1. rutile germanium oxide, -1% [110] uniaxial strain: DFT (r2SCAN) (remark: without LO-TO splitting) highest zone-center phonon 867 cm⁻¹; vs experiment: unstrained GeO2 (rutile, P42/mnm): highest zone-centre phonon = 870 cm⁻¹ (single crystal, B2g, Raman)
2. Ti-Nb-Mo compound TiNbMo4 (P-3m1): DFT (r2SCAN) (remark: without LO-TO splitting) highest zone-center phonon 304 cm⁻¹
3. LiBa4CuC2O10 (I-42m), +1.5% [100] uniaxial strain: DFT (PBEsol) (remark: without LO-TO splitting) highest zone-center phonon 1440 cm⁻¹
4. Al7NP6 (I-4m2): DFT (r2SCAN) (remark: without LO-TO splitting) highest zone-center phonon 543 cm⁻¹
5. Ca2MgNAs (P4/mmm), on the lattice of Ca2MgNSb: DFT (PBEsol) (remark: without LO-TO splitting) highest zone-center phonon 445 cm⁻¹
6. Pd-Mn compound PdMn8 (I4/mmm): PET-OMat-S (machine-learned potential) (remark: without LO-TO splitting) highest zone-center phonon 217 cm⁻¹
7. ordered Zn0.5Hg0.5Se (Cm), +2% [001] uniaxial strain: DFT (PBEsol) (remark: without LO-TO splitting) highest zone-center phonon 204 cm⁻¹
8. TaHfMoP3 (tantalum hafnium molybdenum phosphide) (R3): DFT (PBEsol) (remark: without LO-TO splitting) highest zone-center phonon 392 cm⁻¹
9. CoMn (Pm-3m): PET-OMat-S (machine-learned potential) (remark: without LO-TO splitting) highest zone-center phonon 264 cm⁻¹
10. TlAlPAs (P-4m2): PET-MAD-S 1.6 (machine-learned potential) (remark: without LO-TO splitting) highest zone-center phonon 399 cm⁻¹
11. Zn2C (zinc carbide) (P63/mmc), at the lattice parameters of Al2C: PET-MAD-S 1.6 (machine-learned potential) (remark: without LO-TO splitting) highest zone-center phonon 443 cm⁻¹
12. HgSc4As4S (R3m): DFT (r2SCAN) (remark: without LO-TO splitting) highest zone-center phonon 381 cm⁻¹